GeSSe (P3m1), sheet, 1 layer
functional: PBE+D3
remark: doubtful
electron affinity (EA): 5.85 eV

CdTiBr3Cl3, sheet
functional: DFT (PBEsol)
electron affinity (EA): 5.58 eV

brookite TiO2 (Pbca), (010) surface, 4.6 Å film
functional: DFT (PBEsol)
electron affinity (EA): 4.72 eV
expt.: TiO2 (rutile, P42/mnm): electron affinity 4 eV (single crystal, derived from Au barrier height, assuming effective mass 9 m0, Au Schottky barrier)

orthorhombic tridymite (silica) (#20), (1 1 0) surface plane, 13.2 Å slab
functional: PBE+D3(BJ)
electron affinity (EA): 4.88 eV
expt.: SiO2 (amorphous): electron affinity 0.9 eV (300 K, approximate)

ordered WSe₁.₅Te₀.₅, free-standing 2D crystal
functional: HSE06@PBE
remark: doubtful
electron affinity (EA): 3.07 eV

BaHfN₂ (#160), (112̄0) surface plane, 9.1 Å slab
functional: hybrid DFT (HSE06)
electron affinity (EA): 2.16 eV

In₂NP (#31), (1 0 0) surface plane, 7.6 Å slab
functional: DFT (PBE)
electron affinity (EA): 4.38 eV

NaNbO3 (R3c), (11-20) surface, 8.2 Å film
functional: PBE0@PBE
electron affinity (EA): 3.24 eV

Zn2SeTe (R3m), (11-20) surface, 8.3 Å film
functional: HSE06@PBE
electron affinity (EA): 3.32 eV

TiGe2O6 (C2), (001) surface, 5.8 Å film
functional: DFT (PBEsol)
electron affinity (EA): 4.92 eV

calcium hydride fluoride (#216), (1 1 0) surface plane, 11.6 Å slab
functional: DFT (PBEsol)
electron affinity (EA): 0.89 eV

aluminum nitride, (101̄0) surface plane, 8.1 Å slab
functional: DFT (PBEsol)
electron affinity (EA): 3.13 eV
expt.: AlN (P63mc): electron affinity 1.9 eV

alpha-TiNI (Pmmn), sheet, 1 layer
functional: DFT (r2SCAN)
electron affinity (EA): 5.44 eV

AlGaS₃ (#12), (0 0 1) surface plane, 6.8 Å slab
functional: DFT (PBEsol)
electron affinity (EA): 4.75 eV

dicopper tin trisulfide (#9), (0 1 0) surface plane, 17.2 Å slab
functional: DFT (PBEsol)
electron affinity (EA): 4.92 eV

wurtzite ZnS (P63mc), (11-20) surface, 9.5 Å film
functional: DFT (PBEsol)
electron affinity (EA): 3.51 eV
expt.: ZnS (cubic, F-43m): electron affinity 3.9 eV (298 K)